{"formula": "gas-phase dissociation Al(EtCp)Me → Al(EtCp) + CH3", "xc": "ωB97M-V//ωB97X-D3(BJ)", "remark": "not checked against measurements", "BDE at 0 K [eV]": 0.96}
{"formula": "the gas-phase dissociation InH2Cl → InHCl + H", "xc": "PBE0-D3(BJ)//ωB97X-D3(BJ)", "remark": "not checked against measurements", "BDE at 0 K [eV]": 2.79}
{"formula": "gas-phase dissociation Sn(SiMe3)Cl3 → Sn(SiMe3)Cl2 + Cl", "xc": "B2GP-PLYP-D3(BJ)//ωB97X-D3(BJ)", "remark": "not checked against measurements", "BDE at 0 K [eV]": 3.67}
{"formula": "homolytic cleavage of the F–H bond in gaseous HF", "xc": "CCSD(T)//ωB97X-D3(BJ)", "remark": "not checked against measurements", "BDE at 0 K [eV]": 5.80}
{"formula": "gas-phase dissociation Zr(OtBu)2 → Zr(OtBu) + OtBu", "xc": "PBE0-D3(BJ)//ωB97X-D3(BJ)", "remark": "not checked against measurements", "BDE at 0 K [eV]": 5.03}
{"formula": "cleavage of the NCl2–Br bond in gas-phase NCl2Br", "xc": "CCSD(T)//ωB97X-D3(BJ)", "remark": "not checked against measurements", "BDE at 0 K [eV]": 1.04}
{"formula": "the gas-phase dissociation Ir(CO)(PF3) → Ir(CO) + PF3", "xc": "B2GP-PLYP-D3(BJ)//ωB97X-D3(BJ)", "remark": "not checked against measurements", "BDE at 0 K [eV]": 1.93}
{"formula": "the gas-phase dissociation SiH2(OH) → SiH(OH) + H", "xc": "r2SCAN-D4//ωB97X-D3(BJ)", "remark": "not checked against measurements", "BDE at 0 K [eV]": 2.60}
{"formula": "gas-phase dissociation CoMe2 → CoMe + CH3", "xc": "r2SCAN-D4//ωB97X-D3(BJ)", "remark": "not checked against measurements", "BDE at 0 K [eV]": 1.89}
{"formula": "gas-phase dissociation GeH(OMe)2 → GeH(OMe) + OCH3", "xc": "PBE0-D3(BJ)//ωB97X-D3(BJ)", "remark": "not checked against measurements", "BDE at 0 K [eV]": 2.07}
{"formula": "gas-phase dissociation BMe(NH2) → BMe + NH2", "xc": "PBE0-D3(BJ)//ωB97X-D3(BJ)", "remark": "not checked against measurements", "BDE at 0 K [eV]": 4.82}
{"formula": "cleavage of the Ir(PH3)–CO bond in gas-phase Ir(CO)(PH3)", "xc": "CCSD(T)//ωB97X-D3(BJ)", "remark": "not checked against measurements", "BDE at 0 K [eV]": 2.29}
{"formula": "the gas-phase dissociation AlMe(PH3) → Al(PH3) + CH3", "xc": "PBE0-D3(BJ)//ωB97X-D3(BJ)", "remark": "not checked against measurements", "BDE at 0 K [eV]": 2.66}
{"formula": "cleavage of the PCl3–Cl bond in gas-phase PCl4", "xc": "CCSD(T)//ωB97X-D3(BJ)", "remark": "not checked against measurements", "BDE at 0 K [eV]": 0.83}
{"formula": "gas-phase dissociation Si(NEt2)2 → Si(NEt2) + NEt2", "xc": "PBE0-D3(BJ)//ωB97X-D3(BJ)", "remark": "not checked against measurements", "BDE at 0 K [eV]": 3.30}
{"formula": "cleavage of the SiCl3–O2CH bond in gas-phase SiCl3(O2CH)", "xc": "B2GP-PLYP-D3(BJ)//ωB97X-D3(BJ)", "remark": "not checked against measurements", "BDE at 0 K [eV]": 5.15}
{"formula": "gas-phase dissociation SnMe2Cl2 → SnMe2Cl + Cl", "xc": "CCSD(T)//ωB97X-D3(BJ)", "remark": "not checked against measurements", "BDE at 0 K [eV]": 4.07}
{"formula": "gas-phase dissociation Ti(MeCp)Cl3 → Ti(MeCp)Cl2 + Cl", "xc": "r2SCAN-D4//ωB97X-D3(BJ)", "remark": "not checked against measurements", "BDE at 0 K [eV]": 3.89}
{"formula": "gas-phase dissociation GaMe(vinyl) → Ga(vinyl) + CH3", "xc": "r2SCAN-D4//ωB97X-D3(BJ)", "remark": "not checked against measurements", "BDE at 0 K [eV]": 1.40}
{"formula": "the gas-phase dissociation Pt(CO)3 → Pt(CO)2 + CO", "xc": "PBE0-D3(BJ)//ωB97X-D3(BJ)", "remark": "not checked against measurements", "BDE at 0 K [eV]": 1.10}
{"formula": "the gas-phase dissociation IrCp(CO)(N2) → IrCp(CO) + N2", "xc": "ωB97M-V//ωB97X-D3(BJ)", "remark": "not checked against measurements; a ground state's spin is unsure", "BDE at 0 K [eV]": 1.28}
{"formula": "the gas-phase dissociation BCl(NH2) → BCl + NH2", "xc": "B2GP-PLYP-D3(BJ)//ωB97X-D3(BJ)", "remark": "not checked against measurements", "BDE at 0 K [eV]": 4.14}
{"formula": "the gas-phase dissociation SiCl(OMe) → SiCl + OCH3", "xc": "CCSD(T)//ωB97X-D3(BJ)", "remark": "not checked against measurements", "BDE at 0 K [eV]": 4.84}
{"formula": "gas-phase dissociation Ru(C6H6)(cod) → Ru(C6H6) + cod", "case": "cod: 1,5-cyclooctadiene", "xc": "r2SCAN-D4//ωB97X-D3(BJ)", "remark": "not checked against measurements", "BDE at 0 K [eV]": 3.84}